{"formula": "C4H13NO6P2Zn", "sg": "P-1", "xc": "r2SCAN+rVV10", "computed lowest direct bandgap [eV]": 5.86}
{"formula": "monoclinic C4H9Li2MoNO9", "sg": "C2/m", "xc": "HSE06 hybrid DFT", "computed lowest direct bandgap [eV]": 5.19, "computed Eg^SOC [eV]": 5.18}
{"formula": "monoclinic C4H12Br4PtS2", "sg": "P21/c", "xc": "HSE06 hybrid DFT", "computed lowest direct bandgap [eV]": 2.85, "computed Eg^SOC [eV]": 2.75, "computed smallest direct gap including spin–orbit coupling (SOC) [eV]": 2.77}
{"formula": "monoclinic RaPt2S4", "sg": "P21/m", "xc": "HSE06 hybrid DFT", "computed lowest direct bandgap [eV]": 2.31, "computed Eg^SOC [eV]": 2.16, "computed smallest direct gap including spin–orbit coupling (SOC) [eV]": 2.27}